Calculated properties

HISS gives a neutral S vacancy (site 2 of 4) in AgPS4 in P-1 (36-atom cell) (remark: doubtful: a hybrid seldom loses a moment, so this one has probably kept a false state from its start) a theoretical width of the largest electronic gap close to EF of 0.733 eV, a total magnetic moment per cell of 0.000 μ_B and a maximum local spin moment of 0.254 μ_B.
DFT (PBEsol) gives a Te-on-I substitution in BaH4O2I2 in #15 (site fraction 1/8) a theoretical width of the largest electronic gap close to EF of 2.903 eV and a theoretical energy gap between occupied and unoccupied states of 0.294 eV.
M06-SX predicts that In5Ga3Se8 in Pm has a theoretical width of the largest electronic gap close to EF of 1.433 eV and a theoretical energy gap between occupied and unoccupied states of 1.433 eV.
HSEsol gives hexagonal CsAlF4 in #189 a theoretical width of the largest electronic gap close to EF of 9.127 eV and a theoretical energy gap between occupied and unoccupied states of 9.127 eV.